Simulation summary

Compound  Space group  Functional  Average interband ε₂ between 800 and 2500 nm
Eu2NH  R-3m  r2SCAN  11
Ru2MgSb2  I4/mmm  r2SCAN  16
W4V5Ta  P4/mmm  r2SCAN  28
La8Bi4AsTe3  R-3m  r²SCAN+rVV10  1.8
Y8CTe4S3  R-3m  r2SCAN  17
Ti4HfN6  Cmcm  r2SCAN  15
AlGaTi6  P-6m2  r2SCAN  48
PdLa2Te  Cmcm  r²SCAN+rVV10  26
Mg4Pd15Sb  P4/mmm  r2SCAN  44
Bi3Pd2Ca3  Cmcm  r²SCAN+rVV10  17
InCu4Y2Ge3  P-4m2  r2SCAN  27
CoMgScY  P4mm  r2SCAN  33
NpRhIr2B2  Cmmm  r2SCAN  32
Rh5Sc2GeSi2  P4/mbm  r2SCAN  24
CoPtSn4  R-3m  r2SCAN  24
Sc3RhSi3  C2/m  r2SCAN  31